DFT results

vacant O site near the boundary between a nitrided SiO2 film and the polar faces of the 4H polytype of SiC, defect 4.6 Å deep in amorphous SiO2 from interface no. 1, nitridated SiO2 on the Si face of (0001) 4H-SiC, at a site bound to 2 Si by DFT-r2SCAN (remark: one site in one model; one charge is only metastable; the same calculation in HSE06 missed its lab check) → ε(+2/0) − E_VBM, 4H-SiC -0.41 eV, ε(+1/0) − E_VBM, 4H-SiC -0.82 eV, ε(0/-1) − E_VBM, 4H-SiC 3.56 eV